Calculated properties

scalar-relativistic PBE0 gives an isolated neutral Mg–Sc atom pair (lowest-energy electronic solution found, vs. two non-interacting atoms) (remark: not checked against measurements) an interaction energy (0.15 Å apart) of 9020.8 eV, an interaction energy (0.2 Å apart) of 5179.2 eV, an interaction energy (0.25 Å apart) of 3247.4 eV, an interaction energy (0.3 Å apart) of 2198.3 eV, an interaction energy (0.35 Å apart) of 1577.8 eV and an interaction energy (0.4 Å apart) of 1132.6 eV.

scalar-relativistic r2SCAN gives an isolated pair of neutral Ag and Hf atoms (lowest electronic state found, head-on collision, by centre-of-mass energy) (remark: not checked against measurements) a distance of closest approach (at 300 eV) of 0.952 Å, a distance of closest approach (at 1000 eV) of 0.722 Å and a distance of closest approach (at 3000 eV) of 0.532 Å.

HSE06 on r2SCAN+rVV10 geometries predicts that an La_Hf + V_O complex at the (100)-plane 180° domain wall in Pca2₁ orthorhombic HfO2 (tetragonal mode unflipped at the wall, zero polar-layer shift, total defect charge +1, sites (0.5, 0, 0.5) and (0.25, -0.25, 0.25) of the nonpolar prototype cell, 3-fold O site, areal pair density 1/(51 Å²)) (remark: not checked against measurements; the defect changes its form as the wall passes; uncorrected for its images' field, which can attract the wall) has a size of its energy difference between the two domains of 0.752 eV.

PW6B95-D3(BJ)//ωB97X-D3(BJ) gives the gas-phase oxidative addition CoCp(CO) + H2O → CoHCp(OH)(CO) (remark: the same calculation in ωB97M-V missed its lab check on activation energies) an activation enthalpy at 298 K (from separated reactants, singlet path) of 113.8 kJ/mol.

r2SCAN+rVV10 gives a single Cu atom adsorbed on Ir(100) a distance to the nearest Ir atom (at the easiest hop's saddle) of 2.40 Å, a height above the clean surface's outermost atom (at the easiest hop's saddle) of 1.96 Å, a Bader charge (at the easiest hop's saddle) of 0.28 e and a magnitude of its Hirshfeld spin moment (at the easiest hop's saddle) of 0.00 μB.

DD-PBE0 gives N on O's site in amorphous InGaZnO4 (cooled at 3 K/ps) (at an O site originally bonded to Zn at 1.98 Å, In at 2.15 Å, In at 2.17 Å, In at 2.19 Å) (remark: a learned potential made the glass; not checked against measurements, and a related check on crystals missed; a single hole may be bound too weakly; one site in one model) a transition level below conduction band (+1/0) of 1.40 eV, a transition level below conduction band (0/-1) of 1.38 eV, a transition level above valence band (+1/0) of 2.18 eV and a transition level above valence band (0/-1) of 2.20 eV.

transition-state theory on ωB97M-V//r2SCAN+rVV10 predicts that the reaction C6H6N* + H* → aniline at a full inhibitor layer of aniline (bound by aniline + OH* → C6H6N* + H2O; 2.3 per nm²) on hydroxylated monoclinic ZrO2(-111), with 4.5 bridging OH per nm² (1.33 nm² cell) (remark: r2SCAN+rVV10 missed its lab check on layers' densities and losses) has a log10 of the net rate per site in s⁻¹, ignoring competing reactions (150 °C) of -3.0, a log10 of the net rate per site in s⁻¹, ignoring competing reactions (250 °C) of 1.0, a log10 of the net rate per site in s⁻¹, ignoring competing reactions (350 °C) of 3.6 and a log10 of the net rate per site in s⁻¹, ignoring competing reactions (450 °C) of 5.6.

DFT (r2SCAN) gives Cu substituting for Ru at the Σ3 (112)[1-10] symmetric tilt grain boundary in CsCl-type RuAl (4.59 solute atoms per nm²) (remark: the solute changed the boundary's structure) a shortest Cu-Al distance of 2.56 Å, a shortest Cu-Ru distance of 2.60 Å, a Bader charge of the Cu solute of -0.51 e and an expansion normal to the boundary, relative to the clean one of -0.05 Å.

HSE06 on r2SCAN geometries gives a Ga atom (bonded to 4 O at 1.83 to 1.92 Å) in a-InGaZnO (In:Ga:Zn = 1:4:1) (undefected host, quenched structure no. 2) (remark: such values missed their lab check; a learned potential made the glass; the sign means little, as η is near 1) a quadrupole coupling C_Q of ⁷¹Ga of -21.4 MHz.

HSE06 ΔSCF on r2SCAN+rVV10 geometries predicts that a Sn atom (in C4H12N2Sn, which has no bond to the surface; bonded to 2 N) of reacted Sn(NMe2)4 (split into C7H21N3Sn (with CH3 from the slab, with no bond to the surface) and C2H6N (on Si)) on CH3-terminated α-cristobalite SiO2(101) (4.9 Si-CH3/nm²) (coverage 0.61 × 10¹⁴ cm⁻²) (remark: not checked against measurements; other products may be lower) has a core-level Sn 3d5/2 binding-energy shift (relative to Sn bonded to 4 N in gaseous Sn(NMe2)4) of -1.32 eV.

ωB97X-D3(BJ) gives the gas-phase oxidative addition Ni(CO)3 + SiH2Cl2 → NiH(SiHCl2)(CO)3 (remark: the bond is only partly broken in the product) a Si-H distance (broken bond, in the product) of 1.65 Å, a Si-H Mayer bond order (broken bond, in the product) of 0.55, a Ni-Si distance (new bond in the product) of 2.32 Å, a Ni-Si Mayer bond order (new bond in the product) of 0.59, a Ni-H distance (new bond in the product) of 1.54 Å and a Ni-H Mayer bond order (new bond in the product) of 0.41.

hybrid DFT (HSE06) gives the point defect Cu_Hf in baddeleyite-type hafnium(IV) oxide (spin magnetic moments of 2 and 1 μB in charge states +1 and 0, respectively) (remark: the same atoms are lower as another defect; the spin is unsure; such values missed their lab check) an effective phonon energy (charge +1, along the +1/0 configuration coordinate) of 24 meV, a relaxation energy (charge 0, from the geometry of charge +1) of 1.04 eV, a Huang Rhys factor (charge 0, from the geometry of charge +1) of 31, an effective phonon energy (charge 0, along the +1/0 configuration coordinate) of 28 meV and an emission width at 0 K (electron capture at charge +1) of 0.47 eV.

ωB97M-V//ωB97X-D3(BJ) predicts that the gas-phase ion-pair formation e⁻ + WF2Cl2 → WFCl2⁺ + F⁻ + e⁻ (remark: not checked against measurements; a ground state's spin is unsure) has a thermochemical threshold energy at 0 K of 10.03 eV.

scalar-relativistic r2SCAN predicts that an isolated neutral Ag–La atom pair (lowest-lying state found, central collision (b = 0), energy in the centre-of-mass frame) (remark: not checked against measurements) has a distance of closest approach (at 300 eV) of 0.979 Å, a distance of closest approach (at 1000 eV) of 0.726 Å and a distance of closest approach (at 3000 eV) of 0.527 Å.

rev-vdW-DF2//r2SCAN+rVV10 gives the reaction HBr(g) → HBr(surface, split or whole) on initially clean rutile TiO2(110) with 3.5 adsorbed HBr molecules per nm² (surface area of 1.15 nm² per cell) (remark: not checked against measurements; sensitive to the slab's thickness) a mean reaction energy (from zero up to this coverage) of -1.16 eV and a mean reaction energy (from 2.6 per nm² up to this coverage) of -0.95 eV.

B2GP-PLYP-D3(BJ)//ωB97X-D3(BJ) gives the gas-phase dissociative ionization e⁻ + Ag(PMe3) → Ag + PMe3⁺ + 2 e⁻ (remark: not checked against measurements) a thermochemical threshold energy at 0 K of 8.23 eV.

DFT (PBEsol) predicts that randomly placed Y atoms on Al sites in Al2Y in Fd-3m (5.9 per 100 lattice sites, or 9% of the Al sites) has a shortest distance from Y to the nearest Y of 2.81 Å, a shortest distance from Y to the nearest Al of 2.84 Å and a shortest distance from Al to the nearest Al of 2.59 Å.

HSE06 on r2SCAN+rVV10 geometries predicts that wurtzite Al0.67Sc0.33N doped with 8.33% Ga on the cation sites ((0001) thin film, -3% epitaxial strain, one Al28Sc16Ga4N48 SQS supercell, lowest unconstrained path found for ferroelectric switching of 48 f.u.) (remark: not checked against measurements) has a switching barrier of 64.0 meV per formula unit.

hybrid DFT (HSE06) predicts that t-ZrO2 (space group P42/nmc) co-doped with 6.25% Gd and 3.12% Ti on cation sites plus 1.56% compensating V_O per O site (fully relaxed, single Zr29Gd2TiO63 SQS) (remark: the same calculation in r2SCAN+rVV10 missed its lab check) has a mean static permittivity (at fixed strain) of 39.4, a lowest principal static permittivity (at fixed strain) of 21.6, a middle principal static permittivity (at fixed strain) of 45.4 and a highest principal static permittivity (at fixed strain) of 51.1.

DFT (PBEsol) gives a single Ta adatom on Si(111), with one CH3 on each top Si atom (prior to any reaction with the substrate) (remark: the same calculation in r2SCAN+rVV10 missed its lab check; may include a change of the surface itself; rests on an intact structure that is metastable against reacting with the surface; a lower structure may have been missed) a binding energy against the free atom (positive if bound) of 0.31 eV.

DFT (r2SCAN) gives N at the (11-21)[1-100] symmetric tilt grain boundary in hcp Ru (most stable site, one solute atom per 0.84 nm²) a shortest N-Ru distance from the solute of 1.92 Å, a Bader charge of the N solute of -1.07 e and a Voronoi volume of the N solute of 8.6 Å³.

detailed balance with unit sticking on optB88-vdW//rev-vdW-DF2 predicts that a cyclo[CH(SiI3)CHCHCHCH] ring adsorbed on the Si-terminated TiSi2(111) surface (C54 structure) (remark: the same calculation in rev-vdW-DF2 missed its lab check on binding energies) has a log10 of the desorption rate constant in s⁻¹ (200 °C) of 8.4, a log10 of the desorption rate constant in s⁻¹ (300 °C) of 10.4 and a log10 of the desorption rate constant in s⁻¹ (400 °C) of 11.7.

rev-vdW-DF2 gives Zn in place of one Ni atom 1.6 Å below the Ni/Si-terminated NiSi(010) surface (axes b < a < c) (remark: metastable, as a structure with a displaced host atom lies lower) a height of Zn above the clean surface's top atoms of -1.48 Å, a displacement of Zn from the lattice site of 0.19 Å, a distance from Zn to the nearest Si of 2.42 Å, a distance from Zn to the nearest Ni of 2.51 Å, a Bader charge of Zn of 0.06 e and a largest displacement of a host atom of 0.35 Å.

rev-vdW-DF2 gives NiSi2(111)-Si surface carrying an atomic H adlayer (in-plane cell area 1.15 nm²) (remark: not checked against measurements) a mean formation energy per adsorbate (0.9 per nm², against H2(g)) of -0.28 eV, a mean formation energy per adsorbate (2.6 per nm², against H2(g)) of -0.27 eV, a mean formation energy per adsorbate (5.2 per nm², against H2(g)) of -0.26 eV, a mean formation energy per adsorbate (7.8 per nm², against H2(g)) of -0.25 eV, a mean formation energy per adsorbate (10.4 per nm², against H2(g)) of -0.16 eV and a mean formation energy per adsorbate (13.0 per nm², against H2(g)) of -0.10 eV.